Computed values

With r2SCAN, we obtain for orthorhombic PtSi (Pnma) a real part of the relative permittivity at 633 nm of 8.8 and an imaginary part of the dielectric constant at a wavelength of 633 nm of 12.
Calculations on Mg$_{6}$In$_{2}$Ga (P-62m) with r2SCAN yield a real part of the relative permittivity at 633 nm of -28 and an imaginary part of the dielectric constant at a wavelength of 633 nm of 46.
Calculations on Ta3Mo7 (C2/m) with r2SCAN yield a real part of the relative permittivity at 633 nm of -1.4 and an imaginary part of the dielectric constant at a wavelength of 633 nm of 24.
With r2SCAN, we obtain for SrAg3In2 (P63/mmc) a real part of the relative permittivity at 633 nm of -8.2 and an imaginary part of the dielectric constant at a wavelength of 633 nm of 18.
With r2SCAN, we obtain for SrNiAl$_{3}$ (Pnma) a real part of the relative permittivity at 633 nm of 1.1 and an imaginary part of the dielectric constant at a wavelength of 633 nm of 21.
Calculations on Th$_{3}$AlC$_{3}$ (P4/mmm) with r2SCAN yield a real part of the relative permittivity at 633 nm of 2.6 and an imaginary part of the dielectric constant at a wavelength of 633 nm of 14.
With r2SCAN+rVV10, we obtain for SrAgSb$_{2}$ (Pnma) a real part of the relative permittivity at 633 nm of 3.0 and an imaginary part of the dielectric constant at a wavelength of 633 nm of 11.
With r2SCAN, we obtain for CoIr$_{3}$ (Pm-3m) a real part of the relative permittivity at 633 nm of -27 and an imaginary part of the dielectric constant at a wavelength of 633 nm of 37.
Calculations on Sc2TaCo3 (Cmmm) with r2SCAN yield a real part of the relative permittivity at 633 nm of 12 and an imaginary part of the dielectric constant at a wavelength of 633 nm of 16.
With r2SCAN, we obtain for Sr$_{4}$LaAg$_{5}$ (P4/mmm) a real part of the relative permittivity at 633 nm of -1.3 and an imaginary part of the dielectric constant at a wavelength of 633 nm of 7.1.
With r2SCAN, we obtain for BaMgPd2Ga2 (P-3m1) a real part of the relative permittivity at 633 nm of -3.5 and an imaginary part of the dielectric constant at a wavelength of 633 nm of 16.
With r2SCAN, we obtain for Ta$_{2}$Nb$_{3}$B$_{6}$ (Cmmm) a real part of the relative permittivity at 633 nm of -0.34 and an imaginary part of the dielectric constant at a wavelength of 633 nm of 20.